Calculated properties

Compound & Space group & Theory & d_NN(Cu–Cu) [angstrom] & d_NN(Zn–Zn) [angstrom] & d_NN(Cu–Zn) [angstrom] & d_NN(Au–Zn) [angstrom] \\
\hline
Cu₃Au₂Zn₄ & C2/m & r2SCAN & 2.58 & 2.58 & 2.62 & 2.67 \\